{"formula": "amorphous multicomponent oxide with In, Ga and Zn cations in a mole ratio of 10:1:1", "case": "Ga atom (bonded to 6 O; 2.61 Å from the defect) at interstitial H (charge -1; as a hydroxyl; nearest metals In at 2.6 Å, Ga at 2.6 Å, Ga at 2.8 Å, In at 2.8 Å and In at 3.1 Å)", "xc": "r2SCAN", "remark": "not checked against measurements; a learned potential made the glass; it may ionize in a larger cell; metals trap two of the electrons, and in HSE06 such forms are almost never as stable as charge +1; includes a lasting rearrangement of the glass; without the cell's charged background, about 0.2 eV higher per unit of positive charge; with the core hole its sign may differ", "Ga 1s binding energy shift in the initial-state approximation, relative to the Ga mean in the pristine film [eV]": 0.15, "Ga 1s binding energy shift in the initial-state approximation, relative to the same atom without the defect [eV]": 0.28}
{"formula": "the reaction AlH3* → AlH2* + H* on Rh(111)", "xc": "harmonic transition-state theory on optB88-vdW//rev-vdW-DF2", "remark": "the same calculation in rev-vdW-DF2 missed its lab check on barriers; a bond is so stretched that an adsorbate may be little more than its pieces", "log10 of the backward rate constant in site⁻¹ s⁻¹ at 300 °C and unit coverages": 12.7}
{"formula": "Si nitride Si-N scission by HF (Si(OH)2F-NHSiH3 cluster, aqueous phase)", "case": "3 extra explicit H2O, [etchant] = 1 M, associative pathway", "xc": "ωB97M-V/SMD//B3LYP-D4", "remark": "this method missed its lab check", "ΔG of the product complex vs. separated reactants (25 °C) [kJ mol⁻¹]": -39.2}
{"formula": "5L-WS2 in the AbA/CaC/AbA/CaC/AbA configuration", "case": "stacking order: bottom → top, anions: uppercase", "xc": "LDA", "remark": "not checked against measurements", "interlayer distance between the facing atomic planes of layers 1 and 2 from the bottom [Å]": 2.938, "interlayer distance between the facing atomic planes of layers 2 and 3 from the bottom [Å]": 2.944, "interlayer distance between the facing atomic planes of layers 3 and 4 from the bottom [Å]": 2.944, "interlayer distance between the facing atomic planes of layers 4 and 5 from the bottom [Å]": 2.938}
{"formula": "anatase TiO2 supercell of 8 formula units with 1 Dy and 1 Ta substituting for Ti", "case": "most stable arrangement identified, P1 cell fully relaxed at 0 GPa", "xc": "r²SCAN+rVV10", "remark": "not checked against measurements; 4f levels left out", "O contribution to the valence band maximum": 0.97, "Ti contribution to the conduction band minimum": 0.92, "Ta contribution to the conduction band minimum": 0.05}
{"formula": "pristine RuAl (110) facet", "case": "C atom (bonded to 3 H and Pt, and to Ru of the surface) of intact adsorbed Pt(MeCp)Me3, surface coverage 1.00 nm⁻²", "xc": "r²SCAN ΔSCF on r²SCAN+rVV10 geometries", "remark": "not checked against measurements; partly dissociated, with a bond stretched by over 18%; at best metastable, as a reacted form is lower", "shift in carbon 1s binding energy from that of carbon bonded to 3 H and Pt in gaseous trimethyl(methylcyclopentadienyl)platinum(IV), after addition of the adsorbate-free surface's work function [eV]": -0.75, "initial-state part of the C 1s shift (relative to C bonded to 3 H and Pt in gaseous Pt(MeCp)Me3, after adding the adsorbate-free surface's work function) [eV]": 1.68, "final-state (screening) part of the C 1s shift (relative to C bonded to 3 H and Pt in gaseous Pt(MeCp)Me3, after adding the adsorbate-free surface's work function) [eV]": -2.43}
{"formula": "W in place of one Cu atom 1.2 Å below the Cu(110) surface", "xc": "rev-vdW-DF2", "height h of W above the top atoms of the bare surface [Å]": -1.11, "W displacement from the ideal lattice site [Å]": 0.05, "W–Cu NN distance [Å]": 2.54, "W Bader charge [e]": 0.51, "maximum host-atom displacement [Å]": 0.12}
{"formula": "m-HfO2", "case": "Si–N defect pair (SiHf–NO), charge +2, spin 1/2, on the O site with 3 Hf at a mean 2.08 Å, about C1 symmetry, nucleus: Hf with 6 O at 2.04 to 2.24 Å and 1 N at 2.22 Å, 2.22 Å from the atom with the most spin", "xc": "r²SCAN on HSE06 geometries", "Voronoi atomic spin population ρ [electrons]": -0.009}
{"formula": "CH2C(O)CHC(CH)O* + O* → CH2C(O)CHC(C)O* + OH* step on the (0001) surface of Ru", "xc": "rev-vdW-DF2", "breaking C-H bond distance at the TS [Å]": 1.47, "forming H-O bond distance at the TS [Å]": 1.27, "absolute value of the transition-state imaginary frequency, frozen slab [cm-1]": 1635, "Q_ads^TS (Bader, net) [e]": -2.00, "E_ZPE(TS) − E_ZPE(IS) [eV]": -0.14}
{"formula": "melt-quenched amorphous InGaZnO4 (quench rate 3 K/ps)", "case": "O atom (bonded to 3 In and 1 Ga; 3.63 Å from the defect) at interstitial H (charge -1; as a hydroxyl; nearest metals Ga at 2.4 Å, In at 2.5 Å, Zn at 2.6 Å, In at 2.6 Å and Ga at 3.5 Å)", "xc": "HSE06 on r²SCAN geometries", "remark": "such values missed their lab check; a learned potential made the glass; metals trap two of the electrons, and in HSE06 such forms are almost never as stable as charge +1; includes a lasting rearrangement of the glass", "C_Q (e²qQ/h) of ¹⁷O [MHz]": 2.84}
{"formula": "amorphous multicomponent oxide with In, Ga and Zn cations in a mole ratio of 2:3:1", "case": "Ga atom (bonded to 5 O; 3.56 Å from the defect) at an O vacancy (charge +2; the missing O was bonded to 1 In and 2 Ga; nearest metals In at 2.1 Å, Ga at 2.3 Å, Ga at 2.5 Å, Ga at 2.6 Å and Ga at 3.5 Å)", "xc": "r2SCAN", "remark": "such values missed their lab check; a learned potential made the glass", "⁷¹Ga quadrupolar coupling constant C_Q [MHz]": 14.5, "quadrupole asymmetry parameter η": 0.71}
{"formula": "m-phase HfO2 (P21/c) with a titanium content of 12.5% of all cations", "case": "coherent with the (111) plane of the polar phase at -2% biaxial strain, in its own most stable orientation, one SQS supercell (Hf28Ti4O64)", "xc": "LDA", "remark": "not checked against measurements; the monoclinic phase is strongly distorted", "average low-frequency dielectric constant at constant strain": 23.5, "out-of-plane static dielectric constant at constant strain, long axis about 55° and twofold axis about 55° off the film normal, the normal lying in its acute angle": 22.8, "direction-averaged optical permittivity": 5.25, "lowest principal low-frequency permittivity at constant strain, electronic plus ionic": 15.8, "ε2^S (static, ε1^S ≤ ε2^S ≤ ε3^S, principal values)": 22.1, "largest principal static dielectric constant at fixed strain": 32.6}
{"formula": "gas-phase dissociative ionization e⁻ + SiPh(OMe)2 → Si(OMe)2 + Ph⁺ + 2 e⁻", "xc": "PBE0-D3(BJ)//ωB97X-D3(BJ)", "remark": "not checked against measurements", "thermochemical threshold Eth(0 K) [eV]": 10.48}
{"formula": "gaseous InMe2I⁻", "case": "doublet, anion of: iododimethylindium", "xc": "ωB97X-D3(BJ)", "center–ligand internuclear distance R(In–C) [Å]": 2.210, "distance between In and I [Å]": 2.826, "bond angle ∠(C–In–C) [degrees]": 113, "smallest ∠(C–In–I) [degrees]": 102, "maximum bond angle θ(C-In-I) [degrees]": 103}
{"formula": "ion-pair production in the gas phase (e + BH2(PH3) → PH3⁺ + BH2⁻ + e)", "xc": "ωB97M-V//ωB97X-D3(BJ)", "remark": "not checked against measurements; a ground state's spin is unsure", "thermochemical threshold Eth(0 K) [eV]": 11.06}
{"formula": "GaF3(01-12) at its fivefold site", "case": "reaction GaI* + 2 F* → Ga vacancy + GaF2I(g) at a top Ga atom (originally bonded to 5 F), 2.01 nm² slab cell", "xc": "ωB97M-V//r²SCAN+rVV10", "remark": "not checked against measurements; a state may be metastable", "energy change on desorption of the etch product [eV]": 4.27}
{"formula": "otherwise clean Si(001)-2×1, with one C atom just under the site", "case": "reaction H* + H* → H2(g) (recombinative desorption) at neighbouring atoms of two dimers in one row (Si-H and Si-H), 2.36 nm² cell", "xc": "transition-state theory on RPBE//r²SCAN+rVV10", "remark": "r2SCAN+rVV10 missed its lab check on barriers; a bare dimer is flat rather than buckled in some state; a state with two lone dangling bonds may have a lower, spin-polarized form", "log10 of the rate constant in s⁻¹ at 400 °C": -4.5, "log10 of the rate constant in s⁻¹ at 600 °C": -0.4, "log10 of the rate constant in s⁻¹ at 800 °C": 2.3, "log10 of the rate constant in s⁻¹ at 1000 °C": 4.1}
{"formula": "the reaction Si3H8* → SiH3SiH2SiH2* + H* on Si-terminated C49-TiSi2(021) (axes a < c < b)", "xc": "optB88-vdW//rev-vdW-DF2", "remark": "not checked against measurements; an adsorbate has partly split", "ΔrE for separately adsorbed species [eV]": -0.84}
{"formula": "amorphous Ga-Zn oxide (Ga:Zn = 5:1)", "case": "O atom (bonded to 3 Ga; 3.42 Å from the defect) at an O vacancy holding two H (charge +2; as one H on metal and a hydroxyl; the missing O was bonded to 2 Ga and 2 Zn; nearest metals Ga at 1.8 Å, Zn at 2.2 Å, Ga at 2.3 Å, Zn at 2.5 Å and Ga at 3.2 Å)", "xc": "LAK on r²SCAN geometries", "remark": "such values missed their lab check; a learned potential made the glass", "C_Q (e²qQ/h) of ¹⁷O [MHz]": 5.74}
{"formula": "Ge(100)-(2×1) with one SH and one H per dimer, all SH on the same side of the dimer row", "case": "reaction S-H* + MoO2Cl2 → S-MoO2Cl* + HCl (first ligand exchange), in-plane supercell area 1.28 nm²", "xc": "r²SCAN+rVV10", "interatomic distance of the newly created Mo-S bond in the reaction product [Å]": 2.28}
{"formula": "zincblende GeSi", "case": "Al substitutional on Ge (AlGe), ordered approximant, net defect charge -1 e, 1×10²⁶ defects/m³, e-ph scattering omitted", "xc": "PBEsol (partly with r²SCAN force constants) + T-matrix and Boltzmann transport", "remark": "the same calculation in r2SCAN missed its lab check on dopants that give free carriers; the real, disordered material conducts heat much less well", "average phonon-defect scattering rate at 0.5 THz [ns⁻¹]": 0.0088, "average phonon-defect scattering rate at 1 THz [ns⁻¹]": 0.14, "average phonon-defect scattering rate at 1.5 THz [ns⁻¹]": 0.75, "average phonon-defect scattering rate at 2 THz [ns⁻¹]": 3.7, "average phonon-defect scattering rate at 3 THz [ns⁻¹]": 27, "average phonon-defect scattering rate at 4 THz [ns⁻¹]": 29}
{"formula": "Cu on the Al site at the (101)[010] symmetric tilt grain boundary in θ-CuAl2", "case": "most stable site, 1 antisite per 0.92 nm²", "xc": "r2SCAN", "remark": "a lower structure of the clean boundary exists", "nearest-neighbour Cu-Cu distance of the antisite atom [Å]": 2.48, "minimum Cu-Al distance from the antisite atom [Å]": 2.48, "Cu antisite Bader charge [e]": -1.37, "volume of the Voronoi polyhedron around the Cu antisite atom [Å3]": 13.4}
{"formula": "TS2 structure on the Si–O cleavage pathway of SiF3-OSiH3 (a molecular model of SiO2) reacting with HCl in water", "case": "3 further explicit waters, etchant at 1 mol/L, its parts already together, associative path; at this point: H transfer", "xc": "ωB97M-V/SMD//B3LYP-D4", "Wiberg bond index (WBI) for the Si-O bond to the departing group": 0.61, "IAO-derived charge of the silicon center [e]": 2.04, "leaving O atom charge (IAO) [e]": -0.99}
{"formula": "SiMe3(NMe2) adsorbed on amorphous SiO2 with 4.1 OH per nm²", "case": "0.69 intact molecules per nm²", "xc": "rev-vdW-DF2//r²SCAN+rVV10", "remark": "the same calculation in r2SCAN+rVV10 missed its lab check; one small patch, and a learned potential made the glass; the surface is metastable, as it has a lower form", "energy of adsorption, negative when adsorption is favorable [eV]": -1.07}
{"formula": "encounter complex for gas-phase conversion of WCl5 and Zn(C2H5)2 into W(C2H5)Cl4 and Zn(C2H5)Cl by ligand exchange", "case": "multiplicity = 2", "xc": "r²SCAN-D4//ωB97X-D3(BJ)", "remark": "not checked against measurements; strong spin-orbit coupling is left out", "enthalpy relative to the separated reactants at 298 K [kJ mol⁻¹]": -23.4}
{"formula": "SiO2/Si(001) stack (structure 3)", "case": "O atom (bonded to 2 Si at 1.66 Å with an angle of 155°; 1.8 Å from the defect's centre; at the interface) at a Si vacancy (charge +1; spin moment 1 μB; 0.6 Å into the Si from the interface) in a stack", "xc": "HSE06 ΔSCF", "remark": "atoms' shifts narrowly missed their lab check; one small model of the interface; the mean of any spin-split line; includes a wider rearrangement of the stack; atoms move off their sites; not converged with the cell's size", "oxygen 1s binding energy minus its average over the interior of the amorphous SiO2 lacking the defect [eV]": -0.65}
{"formula": "gas-phase dissociative electron attachment e⁻ + LiMe → Li + CH3⁻", "xc": "B2GP-PLYP-D3(BJ)//ωB97X-D3(BJ)", "remark": "not checked against measurements", "thermochemical threshold Eth(0 K) [eV]": 1.97}
{"formula": "gas-phase ion-pair formation e⁻ + MoO2(acac)2 → MoO(acac)2⁺ + O⁻ + e⁻", "case": "acac: acetylacetonato", "xc": "B2GP-PLYP-D3(BJ)//ωB97X-D3(BJ)", "remark": "not checked against measurements", "thermochemical threshold Eth(0 K) [eV]": 9.75}
{"formula": "a-Al2O3 with F coverage of 7.2 nm⁻²", "case": "P atom (bonded to 3 H, and to Al of the surface) of intact adsorbed PH3, surface coverage 0.90 nm⁻²", "xc": "r²SCAN+rVV10", "remark": "one small patch, and a learned potential made the glass; the surface is metastable, as it has a lower form", "internuclear distance of the phosphorus-hydrogen bond [Å]": 1.41, "interatomic distance of the P-Al bond (adsorbate to substrate) [Å]": 2.54, "height along the surface normal, measured from the adsorbate-free slab's topmost heavy atom [Å]": 0.7}
{"formula": "gas-phase reaction Si(NMe2)3(OiPr) → Si(NMe2)3(OH) + propene", "xc": "CCSD(T)//PBE0-D3(BJ)", "remark": "not checked against measurements", "one-step activation enthalpy at 298 K [kJ mol⁻¹]": 264.4}
{"formula": "an adlayer of Cp on Si-terminated TaSi2(10-12)", "case": "2.04 nm² cell", "xc": "optB88-vdW//rev-vdW-DF2", "remark": "not checked against measurements", "average formation energy per adsorbed species at 3.9 per square nanometre, relative to CH4 and H2 in the gas phase [eV]": 5.54, "average formation energy per adsorbed species at 4.9 per square nanometre, relative to CH4 and H2 in the gas phase [eV]": 5.70}
{"formula": "gas-phase ion-pair formation e⁻ + GeEt3Cl → GeEt3⁺ + Cl⁻ + e⁻", "xc": "B2GP-PLYP-D3(BJ)//ωB97X-D3(BJ)", "remark": "not checked against measurements", "thermochemical threshold Eth(0 K) [eV]": 7.03}